Relaxed structures from a DFT study of Cu on Ga's site at the Ga core of the 30° Shockley partial in GaSb (F-43m)

They can include metastable forms and reference structures, such as a clean host or a free molecule. Learned potentials proposed many of the starting structures, and made any amorphous part.

The defect in the dipole's cell (CuGa287Sb288, charge -1, net moment 0.6 μB), relaxed in r2SCAN:
576
Lattice="23.1983 -21.2788 1.0439 21.9976 21.2788 -0.9209 0 0 17.3492" pbc="T T T"
Sb 13.518 10.177 -0.381
Ga 31.076 11.063 -0.312
Sb 18.608 6.634 -0.187
Sb 26.134 6.62 -0.15
Ga 21.117 7.51 -0.151
Ga 28.627 7.507 -0.205
Sb 21.087 10.166 -0.173
Sb 28.592 10.157 -0.218
Ga 23.593 11.045 -0.165
Ga 16.041 11.056 -0.247
Sb 16.066 13.721 -0.231
Ga 18.588 14.6 -0.152
Ga 26.092 14.587 -0.165
Sb 23.712 3.082 -0.057
Ga 18.678 3.98 -0.107
Ga 26.203 3.966 -0.08
Sb 23.592 13.702 -0.136
Sb 26.119 17.243 -0.09
Sb 18.652 17.258 -0.076
Ga 21.173 18.155 -0.04
Sb 21.35 -0.452 0.088
Ga 16.466 0.448 0.076
Ga 23.842 0.429 0.071
Sb 19.006 -3.986 0.237
Ga 21.5 -3.103 0.205
Sb 14.022 -0.484 0.168
Ga 14.039 -3.144 0.316
Ga 29.05 -3.111 0.288
Sb 31.687 -7.514 0.443
Ga 11.609 -6.824 0.504
Sb 11.628 -4.212 0.513
Sb 34.215 -3.894 0.456
Sb 9.079 -7.584 0.64
Ga 34.206 -6.573 0.552
Ga 6.607 -3.131 0.771
Ga 36.758 -3.027 0.906
Sb 6.648 -0.455 0.927
Ga 4.211 0.478 1.03
Sb 44.569 -0.456 1.15
Ga 42.084 0.445 1.19
Sb 36.907 -0.37 1.32
Sb 4.561 3.118 1.286
Ga 7.117 3.983 1.36
Sb 7.179 6.644 1.473
Ga 37.305 4.046 1.59
Sb 37.349 6.689 1.645
Ga 9.716 7.496 1.693
Sb 12.365 3.04 1.841
Sb 34.812 3.234 1.816
Ga 32.347 7.595 1.821
Sb 32.335 10.226 1.842
Ga 12.256 11.091 1.762
Sb 14.812 6.631 1.872
Sb 17.313 10.172 1.933
Sb 10.365 -0.672 2.011
Ga 14.868 3.971 1.969
Ga 29.948 3.982 2.023
Sb 22.377 6.623 2.028
Sb 29.884 6.639 1.958
Ga 17.33 7.513 1.965
Ga 24.878 7.502 2.019
Sb 24.843 10.156 2.001
Ga 27.341 11.038 1.959
Ga 19.827 11.052 1.992
Sb 19.84 13.71 2.018
Sb 27.331 13.688 1.986
Ga 22.35 14.595 2.042
Sb 19.949 3.089 2.087
Sb 27.464 3.087 2.094
Ga 22.45 3.969 2.101
Sb 22.401 17.252 2.12
Ga 24.907 18.15 2.105
Sb 32.489 -0.441 2.189
Ga 27.588 0.433 2.229
Ga 22.754 -17.27 2.327
Sb 25.109 -0.46 2.252
Sb 17.62 -0.449 2.305
Ga 12.737 0.437 2.282
Ga 20.109 0.441 2.262
Sb 20.25 -18.17 2.354
Sb 22.828 -14.614 2.419
Ga 25.34 -13.73 2.434
Ga 22.827 -6.645 2.447
Sb 22.766 -3.992 2.384
Ga 17.758 -3.101 2.407
Ga 25.267 -3.112 2.394
Ga 17.841 -13.709 2.483
Sb 17.85 -11.06 2.518
Sb 25.365 -11.072 2.47
Ga 20.348 -10.178 2.471
Ga 27.881 -10.194 2.52
Sb 20.326 -7.526 2.461
Sb 27.874 -7.535 2.5
Ga 15.316 -6.656 2.543
Sb 15.276 -4.005 2.494
Sb 30.348 -3.987 2.495
Ga 30.389 -6.646 2.584
Ga 10.336 -3.26 2.619
Ga 32.856 -3.057 2.553
Ga 34.794 0.711 2.627
Sb 32.941 -11.104 2.688
Ga 12.846 -10.208 2.665
Sb 12.834 -7.569 2.699
Sb 35.477 -7.509 2.749
Ga 7.825 -6.714 2.827
Sb 7.84 -4.072 2.886
Ga 38.008 -6.653 2.971
Sb 38.062 -3.99 3.041
Ga 8.102 0.453 2.991
Ga 40.609 -3.126 3.147
Sb 3.048 -0.461 3.2
Ga 0.575 0.454 3.248
Sb 40.878 -0.469 3.357
Ga 38.41 0.401 3.411
Sb 8.427 3.068 3.516
Sb 38.535 3.088 3.701
Ga 36.11 7.562 3.834
Ga 10.996 3.879 3.934
Sb 10.994 6.569 3.894
Ga 33.628 4.175 3.987
Sb 33.589 6.783 3.986
Ga 13.514 7.495 4.015
Sb 13.519 10.174 3.957
Ga 31.086 11.071 4.033
Ga 28.632 7.519 4.129
Sb 28.596 10.171 4.121
Ga 16.041 11.054 4.089
Sb 16.064 13.72 4.106
Sb 16.156 3.089 4.182
Sb 31.212 3.093 4.179
Ga 18.67 3.971 4.235
Sb 18.601 6.627 4.151
Sb 26.141 6.625 4.189
Ga 21.111 7.508 4.188
Sb 21.087 10.165 4.164
Ga 23.594 11.048 4.172
Sb 23.603 13.707 4.2
Ga 18.586 14.593 4.191
Ga 26.106 14.595 4.172
Sb 26.154 17.254 4.245
Sb 23.719 3.085 4.282
Ga 26.21 3.97 4.256
Sb 18.643 17.251 4.272
Ga 21.161 18.149 4.304
Sb 21.395 -0.452 4.426
Sb 28.815 -0.456 4.433
Ga 16.299 0.446 4.444
Ga 23.878 0.435 4.417
Ga 31.287 0.414 4.377
Sb 23.993 -18.163 4.486
Ga 19.016 -17.271 4.544
Ga 26.515 -17.265 4.507
Ga 21.511 -3.104 4.546
Sb 19.081 -14.613 4.63
Sb 26.593 -14.609 4.604
Ga 21.581 -13.724 4.597
Sb 21.598 -11.067 4.635
Ga 24.104 -10.185 4.636
Sb 24.088 -7.529 4.624
Ga 19.076 -6.644 4.632
Sb 19.02 -3.992 4.574
Sb 26.544 -3.998 4.583
Ga 29.05 -3.103 4.628
Sb 13.799 -0.478 4.56
Ga 29.119 -13.73 4.676
Sb 29.156 -11.065 4.702
Ga 16.605 -10.179 4.699
Sb 16.583 -7.532 4.695
Ga 26.599 -6.653 4.654
Ga 14.012 -3.123 4.658
Sb 14.119 -11.083 4.793
Ga 31.682 -10.183 4.83
Sb 31.698 -7.506 4.775
Sb 34.247 -3.884 4.782
Ga 11.545 -6.643 4.853
Ga 34.219 -6.57 4.879
Sb 11.523 -3.976 4.867
Sb 9.069 -7.564 4.985
Ga 6.666 -3.145 5.102
Ga 36.821 -3.089 5.219
Sb 6.909 -0.479 5.207
Ga 34.901 0.706 5.153
Ga 4.408 0.451 5.326
Sb 44.527 -0.461 5.519
Sb 37.198 -0.462 5.606
Ga 42.06 0.452 5.572
Sb 4.586 3.108 5.614
Ga 7.129 3.976 5.681
Sb 7.189 6.641 5.799
Ga 37.351 4.072 5.888
Sb 37.367 6.707 5.979
Ga 9.723 7.495 6.024
Sb 34.885 3.203 6.071
Ga 12.256 11.093 6.097
Sb 12.325 3.023 6.196
Sb 14.8 6.616 6.216
Ga 32.351 7.585 6.183
Sb 32.338 10.219 6.191
Ga 14.847 3.95 6.315
Ga 29.948 3.982 6.326
Sb 29.883 6.639 6.293
Ga 17.321 7.503 6.303
Sb 17.31 10.164 6.269
Sb 24.84 10.156 6.339
Ga 19.825 11.046 6.33
Ga 27.337 11.034 6.3
Sb 27.324 13.684 6.332
Sb 19.953 3.091 6.423
Sb 27.467 3.086 6.434
Ga 22.451 3.971 6.437
Sb 22.377 6.624 6.365
Ga 24.877 7.503 6.355
Sb 19.844 13.705 6.356
Ga 22.354 14.594 6.376
Ga 24.916 18.157 6.432
Sb 32.777 -0.37 6.471
Sb 22.409 17.252 6.452
Sb 17.645 -0.455 6.579
Sb 25.12 -0.456 6.615
Ga 20.125 0.442 6.565
Ga 27.605 0.434 6.599
Sb 20.251 -18.163 6.694
Ga 22.757 -17.264 6.668
Sb 22.774 -3.988 6.728
Ga 17.757 -3.106 6.731
Ga 25.277 -3.109 6.736
Sb 22.828 -14.608 6.757
Ga 17.86 -13.7 6.815
Ga 25.339 -13.717 6.772
Sb 25.37 -11.06 6.807
Ga 20.355 -10.173 6.811
Sb 20.329 -7.52 6.804
Sb 27.89 -7.519 6.836
Ga 22.831 -6.641 6.789
Sb 15.277 -4.012 6.813
Sb 30.382 -3.96 6.823
Ga 12.574 0.425 6.78
Sb 17.857 -11.052 6.858
Ga 27.888 -10.18 6.86
Ga 15.321 -6.663 6.867
Ga 30.41 -6.626 6.916
Ga 32.894 -3.013 6.867
Sb 32.943 -11.104 7.023
Ga 12.849 -10.219 6.96
Sb 12.838 -7.579 6.961
Sb 35.475 -7.507 7.087
Ga 10.304 -3.253 7.145
Ga 7.815 -6.72 7.179
Ga 38.009 -6.669 7.317
Sb 7.815 -4.082 7.263
Sb 38.064 -4.007 7.396
Ga 40.604 -3.126 7.497
Sb 3.1 -0.452 7.47
Ga 0.623 0.456 7.545
Ga 7.932 0.478 7.496
Sb 40.837 -0.462 7.739
Sb 10.289 -0.663 7.759
Ga 38.383 0.494 7.787
Sb 8.388 3.088 7.871
Sb 38.534 3.145 8.041
Sb 10.984 6.576 8.236
Ga 36.117 7.578 8.17
Ga 10.973 3.889 8.284
Ga 33.641 4.043 8.274
Sb 33.628 6.693 8.308
Sb 13.516 10.177 8.294
Ga 13.506 7.499 8.353
Ga 16.043 11.046 8.427
Ga 31.075 11.063 8.372
Sb 16.072 13.708 8.446
Sb 16.173 3.086 8.517
Sb 31.193 3.12 8.515
Sb 18.605 6.636 8.489
Sb 26.133 6.621 8.527
Ga 21.114 7.512 8.525
Ga 28.627 7.504 8.469
Sb 21.085 10.167 8.504
Sb 28.592 10.155 8.457
Ga 23.591 11.047 8.511
Sb 23.591 13.703 8.541
Ga 18.591 14.593 8.527
Ga 26.09 14.589 8.513
Ga 31.46 0.478 8.645
Sb 23.715 3.082 8.619
Ga 18.674 3.982 8.569
Ga 26.207 3.968 8.593
Sb 26.118 17.244 8.588
Sb 18.658 17.253 8.61
Ga 21.179 18.152 8.64
Sb 28.956 -0.447 8.746
Sb 24.003 -18.162 8.82
Ga 26.524 -17.266 8.835
Sb 14.017 -0.484 8.843
Sb 21.353 -0.45 8.77
Ga 16.46 0.449 8.752
Ga 23.847 0.43 8.76
Ga 19.037 -17.261 8.89
Sb 26.598 -14.609 8.933
Ga 21.587 -13.719 8.937
Sb 19.007 -3.986 8.912
Sb 26.569 -3.983 8.92
Ga 21.501 -3.102 8.882
Sb 19.086 -14.604 8.971
Ga 29.125 -13.739 9.007
Sb 21.606 -11.063 8.973
Sb 29.157 -11.071 9.037
Ga 16.597 -10.18 9.037
Ga 24.113 -10.178 8.975
Sb 16.569 -7.53 9.035
Sb 24.103 -7.522 8.96
Ga 19.064 -6.639 8.971
Ga 26.615 -6.641 8.99
Ga 14.037 -3.144 8.991
Ga 29.087 -3.101 8.965
Sb 14.097 -11.054 9.13
Sb 31.694 -7.508 9.114
Sb 34.224 -3.891 9.119
Ga 31.681 -10.186 9.166
Ga 11.608 -6.823 9.179
Ga 34.215 -6.58 9.222
Sb 11.625 -4.211 9.188
Sb 9.078 -7.583 9.32
Ga 6.605 -3.128 9.449
Ga 36.783 -3.123 9.562
Sb 6.645 -0.453 9.607
Ga 4.207 0.479 9.712
Sb 44.594 -0.46 9.842
Sb 37.125 -0.466 9.923
Ga 42.121 0.45 9.904
Sb 4.559 3.118 9.963
Ga 7.115 3.983 10.036
Sb 7.177 6.644 10.148
Ga 37.378 4.077 10.262
Sb 37.366 6.713 10.319
Ga 9.715 7.495 10.368
Ga 12.252 11.092 10.436
Ga 34.885 0.712 10.507
Sb 12.363 3.04 10.516
Sb 34.866 3.308 10.502
Sb 14.811 6.632 10.548
Ga 32.367 7.559 10.495
Sb 32.344 10.2 10.512
Ga 14.866 3.972 10.644
Sb 29.891 6.636 10.63
Ga 17.327 7.515 10.642
Sb 17.31 10.174 10.614
Ga 27.34 11.037 10.634
Sb 10.363 -0.672 10.686
Ga 29.949 3.981 10.701
Sb 22.375 6.624 10.703
Ga 24.876 7.504 10.695
Sb 24.842 10.157 10.676
Ga 19.825 11.052 10.67
Sb 19.838 13.711 10.7
Sb 27.331 13.688 10.661
Ga 22.348 14.595 10.721
Sb 19.948 3.09 10.76
Sb 27.47 3.082 10.765
Ga 22.448 3.971 10.774
Sb 22.399 17.252 10.803
Ga 24.905 18.15 10.784
Sb 25.159 -0.454 10.919
Ga 20.101 0.442 10.935
Ga 27.66 0.43 10.9
Sb 20.259 -18.163 11.04
Ga 22.764 -17.265 11.007
Sb 17.614 -0.45 10.978
Sb 32.602 -0.443 10.953
Ga 12.734 0.437 10.957
Sb 22.833 -14.609 11.095
Ga 25.345 -13.725 11.109
Sb 25.372 -11.066 11.145
Ga 20.356 -10.171 11.145
Sb 20.333 -7.52 11.134
Ga 22.835 -6.639 11.12
Sb 22.777 -3.985 11.056
Ga 17.755 -3.102 11.081
Ga 25.281 -3.107 11.066
Ga 17.863 -13.698 11.159
Sb 17.857 -11.051 11.192
Ga 27.888 -10.186 11.196
Sb 27.886 -7.524 11.175
Ga 15.315 -6.66 11.216
Sb 15.274 -4.008 11.167
Sb 30.379 -3.974 11.177
Ga 12.848 -10.215 11.335
Ga 30.405 -6.639 11.262
Ga 10.335 -3.259 11.295
Ga 32.916 -3.094 11.265
Sb 32.939 -11.104 11.362
Sb 12.834 -7.574 11.37
Sb 35.47 -7.507 11.432
Ga 7.824 -6.712 11.504
Ga 38.007 -6.673 11.647
Sb 7.84 -4.071 11.562
Sb 38.059 -4.016 11.733
Ga 8.102 0.454 11.667
Ga 40.597 -3.127 11.824
Sb 3.046 -0.461 11.886
Ga 0.573 0.453 11.946
Sb 40.841 -0.463 12.034
Ga 38.383 0.463 12.164
Sb 8.427 3.069 12.191
Sb 38.526 3.134 12.417
Ga 36.118 7.561 12.519
Ga 10.995 3.88 12.609
Sb 10.993 6.57 12.569
Sb 13.516 10.177 12.633
Ga 33.615 4.115 12.744
Sb 33.609 6.737 12.658
Ga 13.512 7.498 12.69
Ga 31.092 11.059 12.701
Sb 18.6 6.628 12.827
Ga 28.635 7.516 12.805
Sb 21.087 10.165 12.84
Sb 28.599 10.167 12.791
Ga 23.593 11.048 12.848
Ga 16.037 11.061 12.77
Sb 16.055 13.728 12.795
Ga 26.106 14.594 12.847
Sb 16.155 3.089 12.856
Sb 31.19 3.099 12.871
Ga 18.669 3.972 12.909
Ga 26.21 3.969 12.928
Sb 26.143 6.623 12.86
Ga 21.11 7.508 12.863
Sb 23.602 13.706 12.876
Ga 18.577 14.601 12.868
Sb 26.156 17.253 12.921
Sb 23.72 3.085 12.951
Sb 18.629 17.26 12.955
Ga 21.15 18.152 12.982
Sb 21.399 -0.452 13.087
Sb 28.892 -0.455 13.106
Ga 16.296 0.445 13.118
Ga 23.885 0.434 13.07
Sb 23.992 -18.164 13.168
Ga 19.021 -17.263 13.231
Ga 26.514 -17.266 13.185
Sb 19.021 -3.992 13.245
Ga 21.513 -3.104 13.215
Sb 13.797 -0.479 13.234
Ga 31.38 0.45 13.17
Sb 19.084 -14.606 13.313
Sb 26.591 -14.61 13.281
Ga 21.584 -13.72 13.274
Sb 21.601 -11.063 13.311
Ga 24.107 -10.182 13.31
Sb 24.093 -7.526 13.297
Ga 19.077 -6.644 13.305
Ga 26.604 -6.65 13.329
Sb 26.554 -3.993 13.255
Ga 14.012 -3.125 13.332
Ga 29.066 -3.108 13.312
Ga 29.117 -13.732 13.351
Sb 29.153 -11.068 13.378
Ga 16.605 -10.181 13.374
Sb 16.583 -7.533 13.368
Sb 14.117 -11.085 13.465
Ga 31.679 -10.187 13.505
Sb 31.692 -7.512 13.458
Ga 11.546 -6.648 13.526
Sb 11.523 -3.979 13.54
Sb 34.247 -3.892 13.508
Ga 34.209 -6.57 13.566
Sb 9.072 -7.573 13.654
Ga 6.667 -3.143 13.778
Ga 36.82 -3.048 13.888
Sb 6.913 -0.479 13.884
Ga 4.413 0.451 14.004
Sb 44.488 -0.458 14.203
Sb 36.961 -0.413 14.18
Ga 42.002 0.444 14.275
Sb 4.588 3.108 14.29
Ga 7.13 3.976 14.356
Sb 7.189 6.64 14.474
Ga 37.289 4.103 14.608
Cu 34.844 0.71 14.713
Sb 37.368 6.73 14.671
Ga 9.722 7.496 14.699
Sb 34.864 3.168 14.813
Ga 12.254 11.094 14.775
Sb 12.326 3.023 14.87
Sb 14.8 6.617 14.89
Ga 32.362 7.568 14.858
Sb 17.309 10.168 14.946
Sb 32.341 10.206 14.857
Ga 14.848 3.951 14.99
Ga 29.935 3.989 15.035
Sb 22.379 6.623 15.037
Sb 29.884 6.642 14.968
Ga 17.32 7.506 14.979
Ga 24.88 7.501 15.028
Sb 24.842 10.154 15.011
Ga 19.824 11.049 15.004
Ga 27.339 11.032 14.972
Sb 19.841 13.708 15.029
Sb 27.326 13.682 15.004
Sb 19.954 3.089 15.094
Sb 27.458 3.083 15.106
Ga 22.453 3.969 15.108
Ga 22.352 14.595 15.05
Sb 22.407 17.253 15.125
Ga 24.914 18.156 15.105
Sb 17.648 -0.455 15.249
Ga 20.128 0.441 15.231
Ga 27.594 0.427 15.244
Ga 22.745 -17.27 15.348
Sb 25.11 -0.459 15.266
Sb 32.733 -0.4 15.306
Sb 20.238 -18.17 15.382
Sb 22.82 -14.614 15.435
Ga 25.331 -13.726 15.449
Sb 22.771 -3.989 15.398
Ga 17.758 -3.107 15.404
Ga 25.272 -3.111 15.405
Ga 17.859 -13.689 15.498
Sb 25.361 -11.07 15.483
Sb 17.859 -11.044 15.535
Ga 20.355 -10.168 15.486
Ga 27.877 -10.195 15.535
Sb 20.329 -7.518 15.478
Sb 27.872 -7.538 15.513
Ga 15.321 -6.664 15.541
Ga 22.831 -6.641 15.461
Sb 15.278 -4.013 15.486
Sb 30.354 -3.996 15.511
Ga 12.577 0.425 15.456
Ga 12.848 -10.221 15.636
Sb 12.838 -7.582 15.635
Ga 30.386 -6.651 15.598
Ga 32.846 -3.028 15.582
Sb 32.942 -11.104 15.699
Sb 35.468 -7.507 15.769
Ga 7.818 -6.723 15.847
Ga 10.307 -3.255 15.819
Sb 7.818 -4.085 15.934
Ga 37.992 -6.636 16
Sb 38.031 -3.972 16.087
Sb 3.094 -0.453 16.141
Ga 40.572 -3.108 16.175
Ga 0.615 0.454 16.214
Ga 7.938 0.478 16.17
Sb 10.293 -0.665 16.433
Sb 40.7 -0.441 16.418
Ga 38.175 0.463 16.434
Sb 8.391 3.089 16.545
Sb 38.49 3.121 16.724
Sb 10.985 6.577 16.91
Ga 36.099 7.585 16.858
Ga 10.976 3.89 16.958
Ga 33.634 4.066 16.962
Sb 33.608 6.709 17.01
Ga 13.508 7.499 17.028
Sb 16.176 3.085 17.19
Sb 31.185 3.111 17.195
Ga 31.303 0.45 17.318
Sb 28.84 -0.462 17.431
Sb 24.001 -18.165 17.494
Ga 26.523 -17.268 17.509
Ga 18.993 -17.276 17.567
Sb 19.071 -14.616 17.65
Sb 26.596 -14.612 17.608
Ga 21.572 -13.729 17.614
Sb 21.597 -11.071 17.649
Sb 24.089 -7.533 17.636
Ga 19.063 -6.639 17.646
Sb 26.542 -3.999 17.595
Ga 29.123 -13.742 17.682
Sb 29.154 -11.076 17.712
Ga 16.593 -10.177 17.714
Ga 24.103 -10.188 17.65
Sb 16.568 -7.528 17.711
Ga 26.598 -6.655 17.666
Sb 14.094 -11.049 17.811
Ga 31.678 -10.189 17.842
